Task: estimate the WC result for the cesium copper sulfide CsCu₃S₂ [P-3m1] (-1.5% uniaxial strain parallel to [1-100]).
Answer: hole effective mass (harmonic mean over directions) 0.708 m_0

Task: estimate the TASK result for the zirconium cobalt phosphide ZrCoP [F-43m].
Answer: hole effective mass (harmonic mean over directions) 1.119 m_0

Task: estimate the r2SCAN result for the lithium tantalum niobium oxide Li₂TaNbO₆ [R3].
Answer: hole effective mass (harmonic mean over directions) 2.473 m_0

Task: estimate the PBE result for beta-B₂HfO₅ (strained +2.25% in shear between [001] and [010]) (remark: doubtful).
Answer: hole effective mass (harmonic mean over directions) 4.059 m_0

Task: estimate the r²SCAN+D3(BJ) result for sulfur [P3₂21].
Answer: hole effective mass (harmonic mean over directions) 0.843 m_0

Task: estimate the LDA result for Sc₂Se₂Te [R-3m].
Answer: hole effective mass (harmonic mean over directions) 0.256 m_0

Task: estimate the PBE+SOC result for In2Al3As5 [R3m] (+3% biaxial strain in the (0001) plane).
Answer: hole effective mass (harmonic mean over directions) 0.130 m_0

Q: What does PW91 give for the zinc tantalum oxide Zn₂Ta₂O₇ [C2/m] (remark: doubtful)?
A: The hole effective mass (harmonic mean over directions) is 4.243 m_0.

Q: What does PBEsol give for ordered Mg₀.₇₅Cd₀.₂₅O [C2/m]?
A: The hole effective mass (harmonic mean over directions) is 1.176 m_0.

Q: What does PBEsol+U give for NaAuRe2O8 [I-4] (remark: doubtful)?
A: The hole effective mass (harmonic mean over directions) is 3.039 m_0.

Task: estimate the LDA result for SnZnS2 [P-6m2].
Answer: hole effective mass (harmonic mean over directions) 1.230 m_0

Task: estimate the PBE result for HfSO₅ [Pnma] (remark: doubtful).
Answer: hole effective mass (harmonic mean over directions) 1.676 m_0

Q: What does r²SCAN+D3(BJ) give for Mg2Cd3HgTe6 [Cm] (+3% biaxial strain in the (100) plane)?
A: The hole effective mass (harmonic mean over directions) is 0.259 m_0.

Q: What does r2SCAN give for the lanthanum bismuth aluminum oxide LaBiAl₂O₆ [P4/mmm] (remark: doubtful)?
A: The hole effective mass (harmonic mean over directions) is 1.242 m_0.

Task: estimate the rev-vdW-DF2 result for laurionite (HPbOCl) (remark: doubtful).
Answer: hole effective mass (harmonic mean over directions) 1.562 m_0

Task: estimate the r²SCAN+D3(BJ) result for Al₈Te₄Se₃S [P3m1].
Answer: hole effective mass (harmonic mean over directions) 0.456 m_0